Computed values

Ir3Ag5Te6 (Cmcm)
functional: r2SCAN
ρ: 10.03 g cm⁻³
cohesive energy: 3.51 eV/atom
N(E_F): 0.332 per eV per atom

BaSc24S25 (I4/m)
functional: r2SCAN
V/N: 18.2 Å3/atom

Zr7N8 (Cmcm)
functional: r2SCAN
ρ: 6.53 g cm⁻³
cohesive energy: 7.04 eV/atom
N(E_F): 0.198 per eV per atom

SiTeS (P-1)
functional: r2SCAN+D4
modulus of rigidity (G): 8 GPa
Young's modulus E: 19 GPa

Cd2Os2Zr3 (I4/mmm)
functional: PBEsol
heat of formation: -0.34 eV/atom

TmLaO2Te (I4mm)
functional: r2SCAN
V/N: 20.3 Å3/atom

Al6Ni9Si10 (Imm2)
functional: r2SCAN
decomposition energy (negative if stable): 19 meV atom⁻¹
N(E_F): 0.19 per eV per atom

CsOsO4 (Pbcn), (010) surface
functional: r2SCAN+rVV10
remark: perhaps lowered by a distortion
surface energy σ: 0.08 J/m2

SnTiTe (P4/nmm)
functional: r2SCAN
modulus of rigidity (G): 52 GPa
Young's modulus E: 130 GPa

Al4MoNbLa (I-4m2)
functional: r2SCAN
modulus of rigidity (G): 75 GPa
Young's modulus E: 185 GPa

TaIn3Te4 (Pnma)
functional: HSE06
theoretical electronic band gap: 1.39 eV

Sc2AgTe4 (R-3m)
functional: r2SCAN
heat of formation: -0.96 eV/atom

ZnBe3Te4 (P3m1)
functional: r2SCAN+rVV10
ρ: 5.25 g cm⁻³
decomposition energy (negative if stable): 29 meV atom⁻¹
cohesive energy: 3.37 eV/atom

BiAu2Y5 (I4/mcm)
functional: r2SCAN+rVV10
ρ: 8.12 g cm⁻³
decomposition energy (negative if stable): 2 meV atom⁻¹
cohesive energy: 4.79 eV/atom
N(E_F): 0.85 per eV per atom

BiMgK (0001) (P63/mmc)
functional: r2SCAN
surface energy σ: 0.30 J/m2

Ga2Ag4Mg5 (Pbam)
functional: r2SCAN
V/N: 18.2 Å3/atom

InScNa2S4 (R-3m)
functional: r2SCAN+rVV10
ionisation energy of a hydrogen-like donor: 90.9 meV
a_B* of a hydrogen-like donor: 6.2 Å
ε_static (point-charge screening): 13.0

hollandite-type Ti6BaO12 (100) (I4/m)
functional: r2SCAN+U
surface energy σ: 0.75 J/m2

VSnO4 (C2/c)
functional: HSE06
theoretical electronic band gap: 3.62 eV

Zr4S5 (I4/m)
functional: a learned potential, on a structure that the potential relaxed and DFT didn't
equilibrium volume V_0 from ML force field relaxation only (no DFT relaxation): 18.46 Å3/atom
MLIP formation energy (MLIP-relaxed structure, no DFT relaxation): -1.778 eV/atom
energy relative to competing phases from a machine-learning potential, on a geometry optimized with the potential but not with DFT: 84 meV atom⁻¹

B2AsP (Pca21)
functional: r2SCAN+rVV10
bulk modulus: 158 GPa

MgV2O6 (P-3)
functional: NEVPT2
Ni²⁺ ³A_2 → ³T_2 transition energy: 0.90 eV
d–d excitation energy to the ³T_1(F) state of nickel(II): 1.54 eV
Ni²⁺ ³T_1(P) band position: 3.19 eV

Cd2HfO4 (P4122)
functional: r2SCAN
heat of formation: -2.31 eV/atom

Be2GeSiAs4 (Pc)
functional: HSE06
heat of formation: -0.26 eV/atom

Tl8Al4Si2Te3Se11 (P1), (-112) surface
functional: r2SCAN+rVV10
semilocal electron affinity χ = E_vac − E_C: 4.53 eV
ionisation potential from a semi-local functional: 5.60 eV

AlPt2Ir2Zr2KAs2 (R-3m)
functional: r2SCAN
V/N: 19.7 Å3/atom

Al3Co4Y4Lu (Cmcm)
functional: r2SCAN
ρ: 5.92 g cm⁻³
decomposition energy (negative if stable): 37 meV atom⁻¹
cohesive energy: 4.50 eV/atom
N(E_F): 0.62 per eV per atom

MnLiTe2 (I-42d)
functional: r2SCAN
max. atomic moment: 4.08 Bohr magnetons
μ_0M: 0.38 T
unsigned degree of spin polarisation at E_F: 100 %
ferromagnetic stabilization energy relative to the lowest competing magnetic order: 89.7 meV per magnetic atom

W3PbLi2O12 (P2/c)
functional: r2SCAN+U
bulk modulus: 97 GPa

TaSr5SbN4 (P4/nmm)
functional: HSE06
theoretical smallest direct band-gap energy E_g,dir: 1.98 eV
bandgap calculated with spin–orbit coupling (SOC): 1.86 eV

Bi2Si4O11 (P1)
functional: r2SCAN
magnetic moment: 0.00 μ_B/atom

YHoLi2Te4 (31-1) (P2/m)
functional: r2SCAN+rVV10
remark: 4f levels left out
ionization potential: 5.07 eV